Calculated properties

With r2SCAN+rVV10, we obtain for a Cl atom (in BCl2; bonded to B; one of 2 alike) of reacted BCl3 (split into BCl2 (on Si) and Cl (on Si)) on clean silicon (111) surface with its 2×2 adatom–rest-atom reconstruction (adsorbate coverage of 0.65 per nm²) (remark: the real surface's full reconstruction is left out; other products may be lower) a bond length d(Cl-B) of 1.75 Å and a vertical distance above the highest heavy atom of the adsorbate-free surface of 1.9 Å.

Calculations on the aqueous oxidation of the Si-P bond of SiH2(OH)-PH2 (a cluster model of phosphorus-doped silicon) by peracetic acid with HF (3 more explicit waters, c(etchant) = 1 mol/L, etchant preassembled, oxidation in multiple steps) with LC-ωPBE-D3(BJ)/SMD//B3LYP-D4 (remark: this method missed its lab check; in ωB97M-V/SMD it lies below a neighboring minimum, so is no barrier from that side) yield a relative Gibbs energy of TS1 (Si-O bond forming and H transfer, 25 °C, separated reactants taken as zero) of 51.1 kJ mol⁻¹.

With r²SCAN, we obtain for Ni at the (20-21)[1-210] symmetric tilt grain boundary in hcp Ru (GB solute coverage = 1.39 atoms nm⁻²) (remark: this method missed its lab check) an impurity segregation energy at its preferred segregation site, relative to its preferred site in bulk ruthenium (negative if bound) of -0.41 eV.

Calculations on Au_{Zn} in cubic MgZn3Se4 (space group P-43m) (chemically ordered alloy) with HSE06 (remark: a lower state may be missing) yield a ZPL position for electron capture by a center of charge 0 of 1.75 eV, a reorganisation energy λ for electron capture by a centre of charge 0 of 0.27 eV, an average phonon energy for electron capture in charge state 0 of 24 meV, a lower bound to the Huang-Rhys S factor for electron capture at a centre in charge state 0 of 11.3, a configuration-coordinate crossing-point barrier for electron capture by the 0 charge state of 2.05 eV and a free-to-bound emission peak (radiative electron capture, initial q = 0) of 1.48 eV.

With rev-vdW-DF2 + harmonic transition-state theory, we obtain for inward diffusion of H at the Pd(111) surface (the most weakly bound atom of an adsorbed layer of 15.1 H atoms/nm² (9 per cell), with the others left on the surface, from its most stable site up to 2.15 Å deep to that 2.15 to 4.3 Å deep, no tunneling) (remark: not checked against measurements) a rate constant at 200 °C expressed as log₁₀(k/s⁻¹) of 9.7, a rate constant at 300 °C expressed as log₁₀(k/s⁻¹) of 10.1 and a rate constant at 400 °C expressed as log₁₀(k/s⁻¹) of 10.5.

With r²SCAN, we obtain for La-doped polar orthorhombic HfO2 (Pca2₁) with La on 6.25% of cation sites and charge-compensating vacancies on 1.56% of O sites ((111) thin film, in-plane biaxial strain +2%, one Hf30La2O63 quasirandom supercell, homogeneous ferroelectric switching along the Pbcm path in which O²⁻ penetrates the cation planes) (remark: the same calculation in r2SCAN+rVV10 missed its lab check; real films switch at far lower fields) a theoretical intrinsic coercivity from the steepest slope of the polarization-reversal path, forward of 19.3 MV/cm and a backward-switching intrinsic Ec, from the steepest gradient of the energy–polarization path of 18.1 MV/cm.

Calculations on HCl* → Cl* + H* on Al-terminated NiAl(100) with rev-vdW-DF2 (remark: this method missed its lab check; probably too high; no saddle, as the path falls straight to the products; a reactant or product has no intact minimum) yield an apparent barrier along the proposed path, referenced to the gas-phase reactant of -0.52 eV.

Calculations on Zn_{Ta} in trigonal ditantalum nitride (space group P-31m) with r²SCAN yield a partial charge on zinc from Bader analysis of 0.31 e, a local magnetic moment on Zn of 0 μB, a relaxation volume ΔV_rel of -0.5 Å3, a shortest Zn-N interatomic distance of 2.28 Å and a shortest Zn-Ta interatomic distance of 2.81 Å.

With LDA, we obtain for layered hexagonal (held flat) ZnO with Be on 8.33% of the cation sites (clamped to the wurtzite phase's (0001) plane at +2% biaxial strain, one quasi-random Zn44Be4O48 cell) (remark: not checked against measurements) a cell length a of 3.204 Å and a c lattice parameter of 4.706 Å.

Calculations on an O atom (neighbours Ga at 1.80 Å (which has 4 O), Ga at 1.91 Å (5 O), In at 2.18 Å (5 O); 1.93 Å from the defect) at an O vacancy (charge +2; the missing O was bonded to 1 In, 2 Ga and 1 Zn; nearest metals Ga at 2.1 Å, In at 2.2 Å, Ga at 2.3 Å, Zn at 2.4 Å and Ga at 3.6 Å) in amorphous InGaZnO4 generated with a cooling rate of 270 K/ps with r2SCAN with a full core hole (remark: such values missed their lab check; a learned potential made the glass) yield an O K-edge XANES onset shift (same atom, with defect minus without) of 0.10 eV and an O K-edge XAS centroid shift vs. the same atom in the defect-free structure of -0.90 eV.

With HISS, we obtain for an O vacancy plus added NH near the interface between amorphous HfO2 and the amorphous SiO2 beneath it (a-HfO2 side of interface 1, d = 1.2 Å) (remark: one site in one model; a metastable level in HSE06; the passivant doesn't stay bonded at the defect; the defect moves or rebonds away from this site; includes a wider rearrangement of the stack; an unsure charge correction; its depth differs with its charge; the same calculation in HSE06 missed its lab check) a +5/+4 trap level above the valence band edge of amorphous HfO2 of 2.95 eV.

Calculations on the reaction Al(C2H5)3* + ZrCpCl3* → Al(C2H5)3Cl* + ZrCpCl2* on Al-terminated D023-ZrAl3(110) with harmonic transition-state theory on rev-vdW-DF2 (remark: this method missed its lab check on barriers) yield a log10 of the forward rate coefficient in s⁻¹ per surface site at 200 °C, for unit coverages of the reactants of 4.8, a log10 of the forward rate coefficient in s⁻¹ per surface site at 300 °C, for unit coverages of the reactants of 6.3, a log10 of the forward rate coefficient in s⁻¹ per surface site at 400 °C, for unit coverages of the reactants of 7.3 and a log₁₀(k_−1/s⁻¹), reverse step, per site with θ = 1 for each reacting adsorbate, T = 300 °C of 5.0.

With RPBE ΔSCF on r2SCAN+rVV10 geometries, we obtain for a C atom (in C2H5O; bonded to 2 H, O and C) of reacted EtOH (split into C2H5O (on Ta) and H (on Ta)) on bare θ-TaN(0001), ending in Ta (adsorbate coverage of 1.12 per nm²) (remark: its lab check passed, but had no case like this; the surface is metastable, as it has a lower form; other products may be lower) a C 1s BE (vs. EF, one-point calibration to experiment) of 286.46 eV.

With LDA, we obtain for zb-ZnS:Mg with Mg on 25% of cation sites (0 GPa, Zn36Mg12S48 quasirandom supercell, single configuration) (remark: not checked against measurements) a cell length a of 5.370 Å.

Calculations on an O atom (neighbours Zn at 1.96 Å (which has 4 O), In at 2.11 Å (5 O), In at 2.23 Å (6 O), In at 2.46 Å (5 O); 2.14 Å from the defect) at an O vacancy (charge +2; the missing O was bonded to 2 In and 1 Ga; nearest metals In at 1.7 Å, Ga at 2.1 Å, In at 2.5 Å, Ga at 2.8 Å and Zn at 3.0 Å) in amorphous indium gallium zinc oxide with an atomic ratio of In:Ga:Zn = 2:3:1 with r²SCAN (remark: not checked against measurements; a learned potential made the glass; includes a lasting rearrangement of the glass; without the cell's charged background, about 0.2 eV higher per unit of positive charge; with the core hole its sign may differ) yield an initial-state ΔBE(O 1s) vs. the O mean in the defect-free film of 1.03 eV and an initial-state chemical shift of the O 1s XPS binding energy from the same atom's defect-free value of 1.40 eV.

Calculations on Re substituting for Ta in amorphous Cu50Ta50 (averaged over sites) with PBEsol on r2SCAN geometries (remark: not checked against measurements; a learned potential made the glass; only 1 site gave a value; sites were chosen for an easy hop of the host's atom) yield a binding energy with an adjacent tantalum vacancy, positive when binding is favorable of -0.57 eV and a migration energy for exchange with a neighbouring Ta vacancy of 1.50 eV.

With r2SCAN with semicore states, we obtain for an O atom (bonded to 2 Ga and 2 Zn at 1.87 to 2.29 Å) in amorphous indium gallium zinc oxide with an atomic ratio of In:Ga:Zn = 1:1:2 (undefected host, quenched structure no. 8) (remark: such values missed their lab check; a learned potential made the glass) a C_Q(¹⁷O) of 3.84 MHz.

With rev-vdW-DF2, we obtain for solid Fe(C13H15N2)2 (C13H15N2 has SMILES CC(C)(C)[N-]c1cccc2cccnc12) (4 formula units per primitive cell of the C2/c molecular crystal) a density of 1.344 g/cm^3 and a unique-axis lattice constant of 14.258 Å.

With r²SCAN, we obtain for an O atom (bonded to 1 In and 2 Ga; 3.63 Å from the defect) at interstitial H (charge +1; as a hydroxyl; nearest metals Ga at 2.3 Å, Ga at 2.6 Å, In at 2.7 Å, Ga at 2.8 Å and In at 3.0 Å) in amorphous indium gallium zinc oxide with an atomic ratio of In:Ga:Zn = 1:2:1 (remark: such values missed their lab check; a learned potential made the glass) a C_Q(¹⁷O) of 5.57 MHz and an asymmetry parameter η of the electric field gradient tensor of 0.33.

With r²SCAN, we obtain for the Ge_{Zr}–Hf_{Zr} pair in monoclinic zirconium dioxide (space group P21/c) (in the q = 0 charge state) (remark: such values missed their lab check) an initial-state O 1s core-level binding energy shift relative to the pristine crystal for an atom 1.2 Å from the defect center of 0.16 eV, an initial-state O 1s core-level binding energy shift relative to the pristine crystal for an atom 1.3 Å from the defect center of 0.23 eV, an initial-state O 1s core-level binding energy shift relative to the pristine crystal for an atom 2.4 Å from the defect center of -0.08 eV, an initial-state O 1s core-level binding energy shift relative to the pristine crystal for an atom 2.5 Å from the defect center of 0.22 eV, an initial-state O 1s core-level binding energy shift relative to the pristine crystal for an atom 2.6 Å from the defect center of 0.04 eV and an initial-state O 1s core-level binding energy shift relative to the pristine crystal for an atom 2.7 Å from the defect center of -0.02 eV.

With ωB97M-V/SMD//B3LYP-D4, we obtain for the aqueous cleavage of the Si-N bond of SiF3-N(SiH3)2 (a cluster model of silicon nitride) by HF (6 further explicit waters, etchant at 1 mol/L, associative path) (remark: this method missed its lab check; the change with temperature is unreliable; ωB97M-V's Si-N barriers are far below those from measured etch rates) a maximum Gibbs energy rise from the reactants or any minimum to a later transition state at 80 °C of 38.9 kJ mol⁻¹ and a decadic logarithm of the Eyring–Polanyi rate per bond in s⁻¹ at 80 °C with etchant at 1 mol dm⁻³ of 7.1.

Calculations on the Al_{Mg}–B_{Mg} pair in magnesium oxide (charge +1, spin 1/2, about Cs symmetry, nucleus: O with 1 Al at 1.91 Å and 4 Mg at 1.99 to 2.17 Å, 2.76 Å from the atom with the most spin, mean of 2 alike) with r2SCAN on HSE06 geometries (remark: in a test radical the isotropic part was over 25% off the all-electron value) yield a ¹⁷O Fermi contact term of -43.9 MHz and an anisotropic part b of the ¹⁷O hyperfine interaction (A∥ = a_iso + 2b) of -4.61 MHz.

Calculations on a cluster of 4 aluminum atoms on a silanized, (101)-oriented α-cristobalite SiO2 substrate with 2.4 trimethylsilyloxy and 2.4 OH groups per square nanometre (best structure from the search, no reaction with the substrate) with r2SCAN+rVV10 (remark: this method missed its lab check; may include a change of the surface itself; an atom lies within the surface; includes the cost of raising sunken adatoms to the surface; rests on an intact structure that is metastable against reacting with the surface) yield an energy gain per atom on clustering of isolated adatoms (positive if clustering is favorable) of 1.06 eV and a reaction energy for cluster(N) → cluster(N−1) + isolated adatom, all adsorbed of 1.82 eV.

Calculations on one Kr atom in amorphous GeSe2 (at one cell's lowest site, centred 3.64 Å from the nearest atom of the undisturbed glass, closest contact Kr to Se 3.75 Å) with rev-vdW-DF2 on r2SCAN+rVV10 geometries (remark: not checked against measurements; a learned potential made the glass) yield a dissolution energy (referenced to the free gas, negative if favorable) of -0.28 eV.

Calculations on Al_{N} in aluminum nitride (spin state with total moment 1 μB for defect charge -1 and 0 μB for defect charge -2) with DD-r2SCAN yield a (-/2-) thermodynamic transition level above the valence band edge of 5.28 eV and a (-/2-) thermodynamic transition level below the conduction band edge of 1.37 eV.

With a mean-field microkinetic model on rev-vdW-DF2 (worse than guessing on published processes), we obtain for thermal ALD of CuAl2 on Al-terminated θ-CuAl2(001) from Cu(P(CH3)3)Cp, then Al(N(CH3)2)3, then H2 (doses: 10 Pa for 2 s then 100 Pa for 10 s then 100 Pa for 10 s, with 5 s purges) (remark: this model missed its lab check; the precursor already loosens a ligand as it lands; the model has no sink for the precursor's carbon, so any that stays limits growth; saturation is unsure, as dense layers rebuild the surface; self-limited growth, with solid C favoured) a net Al gain per ALD cycle at a substrate temperature of 300 °C of 1.6 atoms/nm².

With r2SCAN+rVV10 on r2SCAN geometries, we obtain for an extra Ga atom in amorphous WO3 (charge +3, mean over cells) (remark: not checked against measurements; a learned potential made the glass; a saddle is unconfirmed; a lower path may be missing) an activation barrier for moving 10 Å from the ground-state site of 2.59 eV.

Calculations on C2H6 adsorbed on the bare (110) facet of Ta (molecular adsorption, coverage 0.81 nm⁻²) with r2SCAN+rVV10 yield a shortest C(adsorbate)-Ta(surface) bond length of 2.80 Å, a largest Δr(C–H) upon adsorption of 0.023 Å and a largest change in C-C bond length on adsorption of -0.004 Å.

Calculations on a surface Ti atom (bonded to 5 N, and to Si of the adsorbate; level with the adsorbate-free surface's top heavy atom) beside the adsorbed product of the step SiH4 → SiH3* + H* on bare TiN(100) (coverage 0.86 per nm²) with r2SCAN+rVV10 (remark: the program warned about the relaxation's electronic state; the product may have lower forms) yield a smallest bonded Ti–N distance of 2.11 Å, a longest Ti-N bond distance of 2.15 Å and a substrate–adsorbate bond distance d(Ti–Si) of 2.63 Å.

Calculations on a Cl atom (bonded to 2 In of the surface) of reacted TiCl4 (split into Cl3Ti (on In and O) and Cl (on In)) on uncovered (111) face of In2O3 in its bixbyite form (adsorbate coverage of 0.56 per nm²) with r2SCAN on r2SCAN+rVV10 geometries (remark: other products may be lower) yield an initial-state Bader charge of Cl (no core hole) of -0.64 e, a Bader charge on core-ionised Cl, counting the hole's positive charge of 0.04 e and a change in adsorbate Bader electron population from the ground state to the core-hole state (overestimates electron transfer) of 0.27.

With PBEsol on HSE06 geometries, we obtain for the Ta_{Sn}–Zn_{Sn} pair in tetragonal rutile tin dioxide (charge 0, spin 1/2, about Cs symmetry, nucleus: Sn with 6 O at 2.03 to 2.09 Å, 4.82 Å from the atom with the most spin, mean of 2 alike) (remark: the isotropic part lacks core polarization) an isotropic ¹¹⁹Sn hyperfine coupling constant A_iso of 32.7 MHz and an anisotropic ¹¹⁹Sn hyperfine coupling constant b (A∥ = a + 2b) of -0.34 MHz.

With harmonic transition-state theory on r2SCAN+rVV10//rev-vdW-DF2, we obtain for SiH3N(CH3)2* → SiH2N(CH3)2* + H* on Cl-precovered, Si-terminated tetragonal MoSi2(112) (8.1 Cl/nm²) (simulation cell of 1.24 nm² in the surface plane) (remark: the same calculation in rev-vdW-DF2 missed its lab check on clean surfaces' barriers; the surface itself rearranges; the layer has a lower arrangement that the search missed; the saddle has no imaginary mode on a rigid slab; may include a further rebuilding of the surface; may be too fast, as any rise to the separated fragments isn't counted) a log10(k1/s⁻¹), forward step, T = 200 °C of -6.3, a log10(k1/s⁻¹), forward step, T = 300 °C of -3.2 and a log10(k1/s⁻¹), forward step, T = 400 °C of -1.1.